{"compound": "Ti4SnSiN2", "space_group": "No. 187", "method": "r²SCAN", "remark": "metallic, and in good metals electrons carry most of the heat", "bulk-to-shear modulus ratio": 1.83, "longitudinal sound velocity [km/s]": 7.18, "vt [km/s]": 4.04, "mean sound speed [km/s]": 4.49, "Debye temperature θD [K]": 565, "amorphous limit of the lattice thermal conductivity [W/mK]": 1.5}